tetragonal bismuth oxychloride (001)/hexagonal copper scandium oxide (11-20) stack by r2SCAN+rVV10 with HSE06 band edges (remark: this method missed its lab check) => conduction band discontinuity ΔE_c (positive if higher in BiOCl) -3.29 eV
R-3m CdCN2(01-12) on P4/nmm BiOCl(001) by r2SCAN+rVV10 with HSE06 band edges (remark: this method missed its lab check) => conduction band discontinuity ΔE_c (positive if higher in CdCN2) 3.47 eV
yellow thallium iodide (010)/trigonal CaZn2As2(0001) stack by r2SCAN+rVV10 with HSE06 band edges (remark: this method missed its lab check) => conduction band discontinuity ΔE_c (positive if higher in TlI) -0.45 eV
rhombohedral GST124(0001)/B1 magnesium oxide (100) stack by r2SCAN+rVV10 with HSE06 band edges (remark: this method missed its lab check) => conduction band discontinuity ΔE_c (positive if higher in GeSb2Te4) -4.75 eV
cubic zinc gallate (111)/orthorhombic bismuth niobate (010) stack by r2SCAN+rVV10 with HSE06 band edges (remark: this method missed its lab check) => conduction band discontinuity ΔE_c (positive if higher in ZnGa2O4) 0.16 eV
monoclinic Bi2Se3O10(11-1)/rhombohedral lithium tantalate (11-20) stack by r2SCAN+rVV10 with HSE06 band edges (remark: this method missed its lab check) => conduction band discontinuity ΔE_c (positive if higher in Bi2Se3O10) -0.39 eV
C2/m AlNbO4(110) on Fm-3m PbSe(110) by r2SCAN+rVV10 with HSE06 band edges (remark: this method missed its lab check) => conduction band discontinuity ΔE_c (positive if higher in AlNbO4) 1.73 eV
trigonal SrMg2Sb2(10-11)/monoclinic bismuth oxide (010) stack by r2SCAN+rVV10 with HSE06 band edges => conduction band discontinuity ΔE_c (positive if higher in SrMg2Sb2) 0.53 eV
zinc-blende boron nitride (100)/rhombohedral thallium bismuth sulfide (01-12) stack by r2SCAN+rVV10 with HSE06 band edges (remark: this method missed its lab check) => conduction band discontinuity ΔE_c (positive if higher in BN) 1.94 eV
cubic lead selenide (110)/pyrochlore-type lanthanum zirconate (110) stack by r2SCAN+rVV10 with HSE06 band edges (remark: this method missed its lab check) => conduction band discontinuity ΔE_c (positive if higher in PbSe) -2.78 eV
monoclinic hafnium trisulfide (001)/cubic bismuth stannate (110) stack by r2SCAN+rVV10 with HSE06 band edges => conduction band discontinuity ΔE_c (positive if higher in HfS3) -1.52 eV
cubic aluminum phosphide (110)/yellow thallium iodide (001) stack by r2SCAN+rVV10 with HSE06 band edges (remark: this method missed its lab check) => conduction band discontinuity ΔE_c (positive if higher in AlP) 0.29 eV